Simulation summary

Rb2LiIrBr6 [P-3m1] (+2.4% biaxial strain in the (11-20) plane, other dimensions held) was studied in r²SCAN, where its strain energy per atom equals 2.947 meV atom⁻¹ and its direction-averaged in-plane stress σ_ip (positive for tension) equals 0.597 GPa.
Within HISS, orthorhombic Al2 In2 N1 P3 [Amm2, orthorhombic] (-4.5% biaxial strain in the (001) plane) is found to have a strain energy per atom of 37.36 meV atom⁻¹ and a direction-averaged in-plane stress σ_ip (positive for tension) of -6.958 GPa.
W (+2.25% uniaxial strain along [110], other dimensions held) was studied in GFN1-xTB (tight binding), where its strain energy per atom equals 12.07 meV atom⁻¹ and its uniaxial stress (+ tensile, − compressive) equals 9.368 GPa.
tetragonal Si5 Sn1 [I-4m2, tetragonal] (+3% uniaxial strain along [001]) was studied in GGA-PBEsol, where its strain energy per atom equals 6.350 meV atom⁻¹ and its uniaxial stress (+ tensile, − compressive) equals 3.183 GPa.